Within r2SCAN+rVV10, a gain peak (mostly the O-H stretch of hydrogen-bonded OH bonded to Si) in the infrared difference spectrum (after less before, reacting groups only, field normal to the surface, 20 cm-1 line width) of the step O-HfCl3* + H2S → O-HfCl2(SH)* + HCl (earlier: HfCl4 binds at O-H and loses Cl as HCl) on (101) surface of α-cristobalite SiO2 with 4.9 Q³ silanols/nm² (1.6 nm² per periodic cell) (remark: such values missed their lab check in r2SCAN+rVV10; the product may have lower forms) is found to have a harmonic frequency ω of 3396 cm^-1.